Task: estimate the r2SCAN+rVV10 result for the (10$\bar{1}$1) face of TaCo$_{6}$Si$_{6}$ [P6/mmm, no. 191] (10.9 Å thick film).
Answer: surface energy 2.60 J/m2

Q: What does r2SCAN give for the (100) face of Ba$_{2}$CrO$_{3}$F [P4/nmm, no. 129] (9.8 Å thick film)?
A: The net moment is 0.43 μB/atom.